First-principles data

formula  system  method  remark  one third of the trace of the 177Hf hyperfine tensor A, atom with the most spin, charge state -1 [MHz]
an O vacancy near the interface of orthorhombic HfO2(100) on amorphous SiO2  3.0 Å into the orthorhombic HfO2 from interface 1, at a site bonded to 4 Hf  HSE06  one site in one model; this method missed its lab check  -30.6